DFT results

[r2SCAN ΔSCF on r2SCAN+rVV10 geometries] hydroxylated m-HfO2(001) at a bridging OH coverage of 7.6 nm⁻², surface Hf atom (bonded to 6 O, and to P of the adsorbate; 1.1 Å below the adsorbate-free surface's top heavy atom) beside intact adsorbed PH3, at a coverage of 0.95/nm² (remark: its lab check passed, but had no case like this; less sure for a transition metal in a compound): binding energy offset of the hafnium 4f7/2 photoemission peak from the substrate's own peak = -0.03 eV, initial-state Hf 4f7/2 chemical shift referenced to the substrate signal = -0.18 eV, core-hole screening contribution to the Hf 4f7/2 BE shift relative to the substrate signal = 0.15 eV